Computed values

B₂Ir₂Zn (space group I4/mmm) (r2SCAN structure) was studied in r2SCAN meta-GGA, where its product of bulk resistivity and electron mean free path for current along a, with constant mean free path equals 26.6 ×10⁻¹⁶ Ω m², its ρλ along the c axis at constant λ equals 134 ×10⁻¹⁶ Ω m² and its ρλ product (constant mean free path, from the direction-averaged conductivity) equals 36.3 ×10⁻¹⁶ Ω m².